Computed values

| Formula | Symmetry | Method | Distance to the next valence band [eV] |
|---|---|---|---|
| AgZnScCl6 | P-31c | r2SCAN | 0.00 |
| Y3ScO6 | Ia-3 | r2SCAN | 0.00 |
| triclinic AuAlBr3Cl | P1 | r2SCAN+rVV10 | 0.77 |
| monoclinic potassium sodium gallium bromide (K3Na2GaBr6) | C2/m | r2SCAN+rVV10 | 1.15 |
| rhombohedral bismuth magnesium cobalt oxide (BiMgCo3O8) | R-3m | r2SCAN+U | 0.08 |
| monoclinic sodium thallium indium sulfide (Na2TlInS4) | P2/m | r2SCAN | 0.00 |
| triclinic yttrium tantalum oxide (YTa3O9) | P1 | r2SCAN | 0.04 |
| monoclinic thallium barium vanadium sulfide (TlBaVS4) | P2_1/m | r2SCAN+rVV10 | 0.04 |
| triclinic C10H11CdNO8 | P-1 | r2SCAN+rVV10 | 0.26 |
| monoclinic lanthanum mercury sulfide (La2HgS4) | C2/m | r2SCAN+rVV10 | 0.07 |
| triclinic C9H6O7Sr | P-1 | r2SCAN+rVV10 | 0.00 |
| orthorhombic Ca2ZnAsP | Cmc2_1 | r2SCAN | 0.07 |